First-principles data

When a single H_Si defect 4.5 Å beneath the Si-terminated CoSi2(111) surface (H sits at the side of the vacancy, whose formation is included) is calculated with rev-vdW-DF2, the H height above the topmost atoms of the clean surface is -5.20 angstrom, the H displacement from the ideal lattice site is 1.06 angstrom, the nearest-neighbor H–Si distance is 1.72 angstrom, the nearest-neighbor H–Co distance is 1.74 angstrom, the partial charge on H from Bader analysis is -0.36 e and the maximum host-atom displacement is 0.20 angstrom.
We ran rev-vdW-DF2 on hydrogen interstitial in the subsurface region of Mo(110) (weakest-bound H at 14.3 atoms/nm² (8/cell), most stable subsurface site at depth ≤ 2.15 Å, others still adsorbed) and found that its H height above the topmost atoms of the clean surface is -0.42 angstrom, its nearest-neighbor H–Mo distance is 1.84 angstrom, its distance between H and its nearest H neighbour is 2.07 angstrom, its distance from H to its nearest H neighbor in the adlayer is 2.07 angstrom and its partial charge on H from Bader analysis is -0.47 e.
We ran rev-vdW-DF2 on H in a subsurface interstitial site of stepped Ru(10-15) (1.0 H nm⁻², minimum-energy subsurface site no deeper than 2.15 Å) and found that its H height above the topmost atoms of the clean surface is -2.60 angstrom, its nearest-neighbor H–Ru distance is 1.89 angstrom and its partial charge on H from Bader analysis is -0.16 e.
When hydrogen interstitial in the subsurface region of Cu(100) (1.7 H nm⁻², minimum-energy subsurface site no deeper than 2.15 Å) is calculated with rev-vdW-DF2, the H height above the topmost atoms of the clean surface is -1.83 angstrom, the nearest-neighbor H–Cu distance is 1.76 angstrom and the partial charge on H from Bader analysis is -0.21 e.